HSE06 hybrid DFT run on corundum (Al2O3), aluminum-site carbon (CAl), charge +3, spin 1, about C1 symmetry, nucleus: Al with 6 O at 1.83 to 1.99 Å, 1.85 Å from the atom with the most spin (remark: the isotropic part lacks core polarization) finished: aluminum-27 A-tensor principal value closest to zero = -13.0 MHz, principal ²⁷Al hyperfine coupling of second-largest magnitude = -14.6 MHz, ²⁷Al principal hyperfine constant A_ii (largest in magnitude) = -15.2 MHz
HSE06 hybrid DFT run on wurtzite AlN [P63mc], O on N's site next to a vacancy of Al, charge 0, spin 1, about Cs symmetry, nucleus: Al with 4 N at 1.87 to 1.89 Å, 1.87 Å from the atom with the most spin, mean of 2 alike, the lower in isotropic coupling's size of 2 such (remark: the isotropic part lacks core polarization) finished: aluminum-27 A-tensor principal value closest to zero = -12.5 MHz, principal ²⁷Al hyperfine coupling of second-largest magnitude = -13.8 MHz, ²⁷Al principal hyperfine constant A_ii (largest in magnitude) = -14.0 MHz
HSE06 hybrid DFT run on InGaZnO4 [P2/m], native oxygen interstitial next to gallium-site aluminum (O_i–Al_Ga), Ga and Zn ordered in rows, charge +1, spin 1/2, about Cs symmetry, nucleus: Al with 5 O at 1.81 to 1.95 Å, part of the defect, 1.95 Å from the atom with the most spin (remark: the isotropic part lacks core polarization) finished: aluminum-27 A-tensor principal value closest to zero = -4.19 MHz, principal ²⁷Al hyperfine coupling of second-largest magnitude = -6.98 MHz, ²⁷Al principal hyperfine constant A_ii (largest in magnitude) = -7.34 MHz
HSE06 hybrid DFT run on diamond cubic Si [Fd-3m], Al on Si's site next to In on Si's site, charge -1, spin 1/2, about C3v symmetry, nucleus: Al with 3 Si at 2.39 to 2.40 Å and 1 In at 2.71 Å, part of the defect and with the most spin (remark: the isotropic part lacks core polarization) finished: aluminum-27 A-tensor principal value closest to zero = 8.70 MHz, principal ²⁷Al hyperfine coupling of second-largest magnitude = 8.71 MHz, ²⁷Al principal hyperfine constant A_ii (largest in magnitude) = 104 MHz